Calculated properties

r²SCAN run on rhombohedral CaLa2Pt in R3m, No. 160 finished: interband part of Im ε(ω) at a photon energy of 3 eV = 4.2, interband part of Im ε(ω) at a photon energy of 5 eV = 6.6
r²SCAN run on monoclinic Au2Zn8In in C2/m, No. 12 finished: interband part of Im ε(ω) at a photon energy of 0.5 eV = 124, interband part of Im ε(ω) at a photon energy of 0.75 eV = 86, interband part of Im ε(ω) at a photon energy of 1 eV = 56, interband part of Im ε(ω) at a photon energy of 1.25 eV = 48, interband part of Im ε(ω) at a photon energy of 1.5 eV = 41, interband part of Im ε(ω) at a photon energy of 2 eV = 26
r²SCAN run on Rh2PdSb in P4/mmm finished: interband part of Im ε(ω) at a photon energy of 0.5 eV = 24, interband part of Im ε(ω) at a photon energy of 0.75 eV = 32, interband part of Im ε(ω) at a photon energy of 1 eV = 37, interband part of Im ε(ω) at a photon energy of 1.25 eV = 59, interband part of Im ε(ω) at a photon energy of 1.5 eV = 58, interband part of Im ε(ω) at a photon energy of 2 eV = 37
r²SCAN run on orthorhombic Hf4PtZn3 in Pmm2, No. 25 finished: interband part of Im ε(ω) at a photon energy of 0.5 eV = 85, interband part of Im ε(ω) at a photon energy of 0.75 eV = 60, interband part of Im ε(ω) at a photon energy of 1 eV = 41, interband part of Im ε(ω) at a photon energy of 1.25 eV = 28, interband part of Im ε(ω) at a photon energy of 1.5 eV = 22, interband part of Im ε(ω) at a photon energy of 2 eV = 12
r²SCAN run on cubic NbFe4Pd in F-43m, No. 216 finished: interband part of Im ε(ω) at a photon energy of 0.5 eV = 90, interband part of Im ε(ω) at a photon energy of 0.75 eV = 76, interband part of Im ε(ω) at a photon energy of 1 eV = 56, interband part of Im ε(ω) at a photon energy of 1.25 eV = 47, interband part of Im ε(ω) at a photon energy of 1.5 eV = 40, interband part of Im ε(ω) at a photon energy of 2 eV = 28
r²SCAN run on orthorhombic CaGaAl2 in Pnma, No. 62 finished: interband part of Im ε(ω) at a photon energy of 0.5 eV = 27, interband part of Im ε(ω) at a photon energy of 0.75 eV = 19, interband part of Im ε(ω) at a photon energy of 1 eV = 34, interband part of Im ε(ω) at a photon energy of 1.25 eV = 22, interband part of Im ε(ω) at a photon energy of 1.5 eV = 23, interband part of Im ε(ω) at a photon energy of 2 eV = 24
r²SCAN run on tetragonal Mg5Pd4In in P4/mmm, No. 123 finished: interband part of Im ε(ω) at a photon energy of 3 eV = 7.6, interband part of Im ε(ω) at a photon energy of 5 eV = 3.7
r²SCAN+rVV10 run on BiInSe2 in C2/m finished: interband part of Im ε(ω) at a photon energy of 0.5 eV = 0.05, interband part of Im ε(ω) at a photon energy of 0.75 eV = 1.8, interband part of Im ε(ω) at a photon energy of 1 eV = 3.4, interband part of Im ε(ω) at a photon energy of 1.25 eV = 4.0, interband part of Im ε(ω) at a photon energy of 1.5 eV = 4.6, interband part of Im ε(ω) at a photon energy of 2 eV = 7.0
r²SCAN run on orthorhombic ScPd6In5 in Cmmm, No. 65 finished: interband part of Im ε(ω) at a photon energy of 0.5 eV = 63, interband part of Im ε(ω) at a photon energy of 0.75 eV = 47, interband part of Im ε(ω) at a photon energy of 1 eV = 26, interband part of Im ε(ω) at a photon energy of 1.25 eV = 14, interband part of Im ε(ω) at a photon energy of 1.5 eV = 14, interband part of Im ε(ω) at a photon energy of 2 eV = 13
r²SCAN+rVV10 run on Ca2N in P-3m1 finished: interband part of Im ε(ω) at a photon energy of 0.5 eV = 0.00, interband part of Im ε(ω) at a photon energy of 0.75 eV = 0.00, interband part of Im ε(ω) at a photon energy of 1 eV = 0.00, interband part of Im ε(ω) at a photon energy of 1.25 eV = 0.00, interband part of Im ε(ω) at a photon energy of 1.5 eV = 0.02, interband part of Im ε(ω) at a photon energy of 2 eV = 1.6
r²SCAN+rVV10 run on Rb2Hg2Bi in Immm finished: interband part of Im ε(ω) at a photon energy of 0.5 eV = 1.3, interband part of Im ε(ω) at a photon energy of 0.75 eV = 2.2, interband part of Im ε(ω) at a photon energy of 1 eV = 3.6, interband part of Im ε(ω) at a photon energy of 1.25 eV = 4.6, interband part of Im ε(ω) at a photon energy of 1.5 eV = 5.1, interband part of Im ε(ω) at a photon energy of 2 eV = 20
r²SCAN run on MgRhAu in Cm finished: interband part of Im ε(ω) at a photon energy of 3 eV = 12, interband part of Im ε(ω) at a photon energy of 5 eV = 5.4
r²SCAN run on rhombohedral Ti4N3 in R-3m, No. 166 finished: interband part of Im ε(ω) at a photon energy of 0.5 eV = 51, interband part of Im ε(ω) at a photon energy of 0.75 eV = 68, interband part of Im ε(ω) at a photon energy of 1 eV = 44, interband part of Im ε(ω) at a photon energy of 1.25 eV = 36, interband part of Im ε(ω) at a photon energy of 1.5 eV = 34, interband part of Im ε(ω) at a photon energy of 2 eV = 15
r²SCAN run on Pt4Zn4Ga3 in Immm finished: interband part of Im ε(ω) at a photon energy of 3 eV = 11, interband part of Im ε(ω) at a photon energy of 5 eV = 8.2
r²SCAN run on hexagonal CaNi2Al3 in P6/mmm, No. 191 finished: interband part of Im ε(ω) at a photon energy of 3 eV = 10, interband part of Im ε(ω) at a photon energy of 5 eV = 6.6
r²SCAN run on tetragonal Sm9Sb5O5 in P4/n, No. 85 finished: interband part of Im ε(ω) at a photon energy of 0.5 eV = 7.8, interband part of Im ε(ω) at a photon energy of 0.75 eV = 2.4, interband part of Im ε(ω) at a photon energy of 1 eV = 2.0, interband part of Im ε(ω) at a photon energy of 1.25 eV = 1.9, interband part of Im ε(ω) at a photon energy of 1.5 eV = 2.7, interband part of Im ε(ω) at a photon energy of 2 eV = 5.8
r²SCAN run on UOs3B2 in P6/mmm finished: interband part of Im ε(ω) at a photon energy of 0.5 eV = 31, interband part of Im ε(ω) at a photon energy of 0.75 eV = 41, interband part of Im ε(ω) at a photon energy of 1 eV = 44, interband part of Im ε(ω) at a photon energy of 1.25 eV = 40, interband part of Im ε(ω) at a photon energy of 1.5 eV = 35, interband part of Im ε(ω) at a photon energy of 2 eV = 27
r²SCAN run on EuAgSeF in P4/nmm finished: interband part of Im ε(ω) at a photon energy of 0.5 eV = 3.2, interband part of Im ε(ω) at a photon energy of 0.75 eV = 2.5, interband part of Im ε(ω) at a photon energy of 1 eV = 5.7, interband part of Im ε(ω) at a photon energy of 1.25 eV = 2.6, interband part of Im ε(ω) at a photon energy of 1.5 eV = 1.9, interband part of Im ε(ω) at a photon energy of 2 eV = 0.63
r²SCAN run on MgCo3Ga2 in P4/mmm finished: interband part of Im ε(ω) at a photon energy of 3 eV = 9.6, interband part of Im ε(ω) at a photon energy of 5 eV = 12
r²SCAN run on rhombohedral BaBiO3 in R-3, No. 148 finished: interband part of Im ε(ω) at a photon energy of 0.5 eV = 17, interband part of Im ε(ω) at a photon energy of 0.75 eV = 8.6, interband part of Im ε(ω) at a photon energy of 1 eV = 1.7, interband part of Im ε(ω) at a photon energy of 1.25 eV = 0.52, interband part of Im ε(ω) at a photon energy of 1.5 eV = 0.23, interband part of Im ε(ω) at a photon energy of 2 eV = 0.04
r²SCAN run on orthorhombic Y2Zn3Si in Pmc21, No. 26 finished: interband part of Im ε(ω) at a photon energy of 3 eV = 11, interband part of Im ε(ω) at a photon energy of 5 eV = 9.7
r²SCAN run on hexagonal Ni2HfSi in P63/mmc, No. 194 finished: interband part of Im ε(ω) at a photon energy of 0.5 eV = 3.0, interband part of Im ε(ω) at a photon energy of 0.75 eV = 12, interband part of Im ε(ω) at a photon energy of 1 eV = 33, interband part of Im ε(ω) at a photon energy of 1.25 eV = 31, interband part of Im ε(ω) at a photon energy of 1.5 eV = 20, interband part of Im ε(ω) at a photon energy of 2 eV = 12
r²SCAN run on orthorhombic Ni2RhZn in Cmmm, No. 65 finished: interband part of Im ε(ω) at a photon energy of 3 eV = 12, interband part of Im ε(ω) at a photon energy of 5 eV = 6.6
r²SCAN run on monoclinic Y5SiS5 in C2/m, No. 12 finished: interband part of Im ε(ω) at a photon energy of 3 eV = 3.4, interband part of Im ε(ω) at a photon energy of 5 eV = 5.6